ordered Ge1.5SnSi0.5N4 in Pm / vdW-DF-C09 / theoretical largest energy gap near the Fermi level: 1.463 eV / theoretical HOMO-LUMO gap: 1.463 eV
As1 Ga3 P2 in C2/m / HSE06 / theoretical largest energy gap near the Fermi level: 1.204 eV / theoretical HOMO-LUMO gap: 1.204 eV